| Compound | Symmetry | Method | Modulus of elasticity in shear [GPa] | E-modulus [GPa] |
|---|---|---|---|---|
| Ca2CuGa | P21/m | PBEsol | 17 | 44 |
| monoclinic Cu₂ZnSiTe₂S₂ | C2 | r2SCAN+rVV10 | 32 | 84 |
| trigonal CaGa₂Se₄ | P3̄m1 | r2SCAN+rVV10 | 19 | 48 |
| rhombohedral KBO₂ | R3̄c | r²SCAN | 15 | 41 |
| monoclinic Ni₃Mo₂O₈(TeO₃) | C2/m | r2SCAN+U | 53 | 136 |
| orthorhombic PrO(NO₃) | Pcca | r2SCAN+D4 | 35 | 87 |
| tetragonal Pd₁₅AgSn₄ | P4/mmm | r²SCAN | 42 | 117 |
| orthorhombic PrBeN | Cmcm | r²SCAN | 70 | 174 |
| tetragonal Mg₄RhAg₃ | P4/mmm | r2SCAN+rVV10 | 43 | 110 |
| orthorhombic La₂ZrO₅ | Pnma | r²SCAN | 53 | 139 |
| Mn₂GaC MAX phase | P6₃/mmc | r²SCAN | 97 | 243 |
| orthorhombic YIrGe | Pnma | r²SCAN | 72 | 185 |